Formula & Symmetry & System & Method & Remark & Result \\
\hline
Ge2PbC3 & - & isolated sheet, +1.2% biaxial strain in its plane & RPBE & - & density of states within about 0.2 eV of the Fermi level 0.161 states/eV per atom \\
vanadium zirconium nitride VZr2N3 & I4/mmm & - & MACE-MPA-0 (machine-learned potential) & - & bulk modulus 238 GPa \\
intermetallic MnCoFe6 & Pmm2 & at 16 GPa & CHGNet 0.3.0 (machine-learned potential) & - & volume 9.7 Å³ per atom \\
monoclinic NaOH & P21/m & +2% biaxial strain in the (001) plane, other dimensions held & PBE+D4 & - & theoretical smallest direct gap 3.032 eV \\
tantalum niobium carbide TaNbC2 & P-6 & - & PET-MAD-S 1.6 (machine-learned potential) & - & shear modulus (Hill average) 137.1 GPa; Young's modulus (Hill average) 349.9 GPa; elastic constant C11 413.6 GPa; elastic constant C12 208.0 GPa; elastic constant C13 127.8 GPa; elastic constant C33 600.8 GPa \\
SbGaAs2 & P-4m2 & - & PET-OMat-S (machine-learned potential) & - & volume 29.0 Å³ per atom \\
SiCO4 & Cmmm & at 20 GPa & LDA & - & lattice constant a 5.609 Å; lattice constant b 5.529 Å; density 4.527 g/cm³; shortest distance from O to its first shell of neighbours 1.601 Å; change in volume -9.209 % \\
intermetallic MnPtNi2 & Cmmm & - & PBEsol & not the ground state & density of states within about 0.2 eV of the Fermi level 0.906 states/eV per atom; mean Fermi velocity 3.231 10⁵ m/s; spin polarisation near the Fermi level -4.60 %; largest spin moment on one atom 3.471 μB \\
MoSTe & R3m & -2.4% biaxial strain in the (0001) plane & r2SCAN+D3(BJ) & - & lattice constant a 3.271 Å; lattice constant c 19.95 Å; density 6.890 g/cm³; mean distance to the nearest neighbour 2.503 Å; shortest distance from Mo to its first shell of neighbours 2.404 Å; longest distance from Mo to its first shell of neighbours 2.699 Å \\
In2AlPAs2 & I-4m2 & - & PBE0 & - & theoretical band gap 1.74 eV \\
double perovskite Ba2MgWO6 & Fm-3m & +1.6% biaxial strain in the (001) plane, other dimensions held & HSE06@PBE & - & theoretical band gap 4.60 eV \\
Pd2Ni2GeSi3 & Pm & - & PBEsol & - & density of states within about 0.2 eV of the Fermi level 0.327 states/eV per atom \\
magnesium tin bromide MgSnBr6 & - & isolated sheet & HSE06 & - & electron affinity 5.08 eV \\
FeNbAs2Cl2 & P-6m2 & +2% biaxial strain in the (0001) plane & PBE & - & net magnetic moment 0.07 μB per atom \\
Co2PAs2Cl & P21 & +2.4% shear strain between [001] and [010] & PBEsol & - & energy relative to the unstrained cell 1.770 meV/atom; shear stress 1.610 GPa \\
yttrium scandium nitride YSc2N3 & I4/mmm & -1.5% biaxial strain in the (110) plane & PBEsol & - & lattice constant a 3.259 Å; lattice constant c 13.57 Å; density 5.087 g/cm³; mean distance to the nearest neighbour 2.183 Å; shortest distance from N to its first shell of neighbours 2.135 Å; longest distance from N to its first shell of neighbours 2.338 Å \\